{"compound": "Cs2SnI6 double perovskite", "system": "Ta(Sn), on 1 of 4 sublattice sites", "method": "LDA", "computed ε(lowest unoccupied) − ε(highest occupied) [eV]": 0.000}
{"compound": "Hg2ZnS2Se", "space_group": "P3m1, #156", "system": "neutral Hg(Zn), 24 atoms per supercell", "method": "PBE", "computed ε(lowest unoccupied) − ε(highest occupied) [eV]": 0.000}
{"compound": "CuGaSTe", "space_group": "R3m", "system": "neutral S interstitial, 28-atom cell", "method": "PBE", "computed ε(lowest unoccupied) − ε(highest occupied) [eV]": 0.167}
{"compound": "chalcopyrite CdSnAs2", "method": "LDA", "computed ε(lowest unoccupied) − ε(highest occupied) [eV]": 0.000}
{"compound": "Sn4GeS5Se5", "space_group": "P3m1, #156", "system": "Cl(S) (site 5 of 5), with 6.67% chlorine", "method": "rev-vdW-DF2", "computed ε(lowest unoccupied) − ε(highest occupied) [eV]": 0.000}
{"compound": "GaAs", "space_group": "P3m1, #156", "system": "neutral Cu(i), 36 atoms per supercell", "method": "RPBE", "computed ε(lowest unoccupied) − ε(highest occupied) [eV]": 0.000}
{"compound": "SnGeSi10", "space_group": "Cm, #8", "system": "P(Si) (site 8 of 10), with 10% phosphorus", "method": "PBEsol+SOC", "computed ε(lowest unoccupied) − ε(highest occupied) [eV]": 0.000}
{"compound": "In6GaAs7", "space_group": "P1", "method": "PBE", "computed ε(lowest unoccupied) − ε(highest occupied) [eV]": 0.021}
{"compound": "MnIn2O4", "space_group": "I41/amd, #141", "system": "N(O), on 1 of 16 sublattice sites", "method": "PBE", "computed ε(lowest unoccupied) − ε(highest occupied) [eV]": 0.038}
{"compound": "molybdenite (MoS2)", "space_group": "P63/mmc, #194", "system": "Fe(Mo), +1% (0001) epitaxial strain, dopant fraction 1/8", "method": "LDA", "computed ε(lowest unoccupied) − ε(highest occupied) [eV]": 0.029}
{"compound": "TiSn2S4Se2", "space_group": "P-3m1", "system": "neutral Ti vacancy, 36-atom cell", "method": "LDA", "remark": "doubtful: the moment doesn't fit the electron count, so bands are partly filled on this k-mesh", "computed ε(lowest unoccupied) − ε(highest occupied) [eV]": 0.000}
{"compound": "Ge7Si", "space_group": "Amm2, #38", "method": "PBE", "computed ε(lowest unoccupied) − ε(highest occupied) [eV]": 0.193}
{"compound": "InGaAlAs3", "space_group": "Cm, #8", "system": "neutral V(As) (next to 2 Al and 2 In), 36 atoms per supercell", "method": "PBEsol+D3(BJ)", "computed ε(lowest unoccupied) − ε(highest occupied) [eV]": 0.000}
{"compound": "Ga3SbAs2", "space_group": "P3m1", "system": "neutral Sb vacancy (site 1 of 2), 48-atom cell", "method": "LDA", "remark": "doubtful: the moment doesn't fit the electron count, so bands are partly filled on this k-mesh", "computed ε(lowest unoccupied) − ε(highest occupied) [eV]": 0.000}
{"compound": "Cd2SeTe", "space_group": "R3m, #160", "system": "I(Te), -1.2% biaxial strain in the (0001) plane (cubic {111}), 1 in 7 substituted", "method": "LDA", "computed ε(lowest unoccupied) − ε(highest occupied) [eV]": 0.000}
{"compound": "B2NAs", "space_group": "P-4m2, #115", "method": "SCAN", "computed ε(lowest unoccupied) − ε(highest occupied) [eV]": 0.078}